Simulation summary

Q: What does r2SCAN give for Ag4CuPd5 (P4/mmm)?
A: The mean atomic volume is 15.5 Å^3/atom.